When AgLiPd$_{2}$Hf$_{2}$ [Amm2] is calculated with DFT-r2SCAN, the density is 11.02 g/cm³, the mean distance to the nearest neighbour is 2.755 Å, the lattice constant a is 4.855 Å, the lattice constant b is 4.873 Å, the lattice constant c is 8.721 Å and the mean distance from the Hf site to its 10 nearest neighbours is 2.851 Å.
When Ca$_{2}$SrNAs [P4/mmm] is calculated with DFT-PBEsol (remark: doubtful: the gap is so narrow that the bands may be inverted), the electron effective mass is 0.11 m_e.